DFT results

ruthenium (P6₃/mmc, hexagonal), B bound to a monovacancy; RPBE on rescaled r2SCAN geometries (remark: not checked against measurements); log₁₀(N_vac/N_host) for a trapped B fraction of 0.5 at T = 100 °C -23.6; log₁₀(N_vac/N_host) for a trapped B fraction of 0.5 at T = 400 °C -13.9; log₁₀(N_vac/N_host) for a trapped B fraction of 0.5 at T = 800 °C -9.4
tungsten (Im3̄m, cubic), B bound to a monovacancy; r2SCAN+rVV10 on rescaled r2SCAN geometries (remark: not checked against measurements); log₁₀(N_vac/N_host) for a trapped B fraction of 0.5 at T = 100 °C -42.8; log₁₀(N_vac/N_host) for a trapped B fraction of 0.5 at T = 400 °C -24.2; log₁₀(N_vac/N_host) for a trapped B fraction of 0.5 at T = 800 °C -15.7
nickel monosilicide (Pnma, orthorhombic), B at a vacancy trap on the Si sublattice; PBEsol on rescaled r2SCAN geometries (remark: not checked against measurements); log₁₀(N_vac/N_host) for a trapped B fraction of 0.5 at T = 100 °C -35.2; log₁₀(N_vac/N_host) for a trapped B fraction of 0.5 at T = 400 °C -19.8; log₁₀(N_vac/N_host) for a trapped B fraction of 0.5 at T = 800 °C -12.7
cobalt (Fm3̄m, cubic), B bound to a monovacancy, ferromagnetic state; r2SCAN on rescaled RPBE geometries (remark: not checked against measurements; this functional tends to overestimate metals' moments); log₁₀(N_vac/N_host) for a trapped B fraction of 0.5 at T = 100 °C -24.1; log₁₀(N_vac/N_host) for a trapped B fraction of 0.5 at T = 400 °C -14.3; log₁₀(N_vac/N_host) for a trapped B fraction of 0.5 at T = 800 °C -9.8
nickel monoaluminide (Pm3̄m, cubic), B at a vacancy trap on the Al sublattice; r2SCAN+rVV10 on rescaled r2SCAN geometries (remark: not checked against measurements; the lone vacancy reconstructs, with one Ni atom moved from its own site to a site of Al); log₁₀(N_vac/N_host) for a trapped B fraction of 0.5 at T = 100 °C -41.2; log₁₀(N_vac/N_host) for a trapped B fraction of 0.5 at T = 400 °C -22.9; log₁₀(N_vac/N_host) for a trapped B fraction of 0.5 at T = 800 °C -14.5
Al3Sc (Pm-3m), B trapped at a vacancy of Sc; RPBE on rescaled r2SCAN geometries (remark: not checked against measurements; a site further from the vacancy may bind it more); log₁₀(N_vac/N_host) for a trapped B fraction of 0.5 at T = 100 °C -0.8; log₁₀(N_vac/N_host) for a trapped B fraction of 0.5 at T = 400 °C -1.0; log₁₀(N_vac/N_host) for a trapped B fraction of 0.5 at T = 800 °C -1.1
titanium disilicide (Fddd, orthorhombic), B at a vacancy trap on the Ti sublattice; PBEsol on rescaled r2SCAN geometries (remark: not checked against measurements); log₁₀(N_vac/N_host) for a trapped B fraction of 0.5 at T = 100 °C -3.7; log₁₀(N_vac/N_host) for a trapped B fraction of 0.5 at T = 400 °C -2.4; log₁₀(N_vac/N_host) for a trapped B fraction of 0.5 at T = 800 °C -1.8
platinum (Fm3̄m, cubic), B bound to a monovacancy; r2SCAN+rVV10 on rescaled r2SCAN geometries (remark: not checked against measurements; run without spin, though r2SCAN would give the crystal moments); log₁₀(N_vac/N_host) for a trapped B fraction of 0.5 at T = 100 °C -4.2; log₁₀(N_vac/N_host) for a trapped B fraction of 0.5 at T = 400 °C -2.7; log₁₀(N_vac/N_host) for a trapped B fraction of 0.5 at T = 800 °C -2.0
iridium (Fm3̄m, cubic), B bound to a monovacancy; PBEsol on rescaled r2SCAN geometries (remark: not checked against measurements); log₁₀(N_vac/N_host) for a trapped B fraction of 0.5 at T = 100 °C -17.9; log₁₀(N_vac/N_host) for a trapped B fraction of 0.5 at T = 400 °C -10.4; log₁₀(N_vac/N_host) for a trapped B fraction of 0.5 at T = 800 °C -7.0
copper dialuminide (I4/mcm, tetragonal), B at a vacancy trap on the Al sublattice; PBEsol on rescaled r2SCAN geometries (remark: not checked against measurements); log₁₀(N_vac/N_host) for a trapped B fraction of 0.5 at T = 100 °C -8.4; log₁₀(N_vac/N_host) for a trapped B fraction of 0.5 at T = 400 °C -4.7; log₁₀(N_vac/N_host) for a trapped B fraction of 0.5 at T = 800 °C -3.0